DFT results

formula & theory & distance to the nearest Al atom (at the easiest hop's saddle) [Å] & height above the clean surface's outermost atom (at the easiest hop's saddle) [Å] & magnitude of its Hirshfeld spin moment (at the easiest hop's saddle) [μB] \\
\hline
lone Pb ad-atom on Al(100) & r2SCAN+rVV10 & 2.76 & 2.20 & 0.00 \\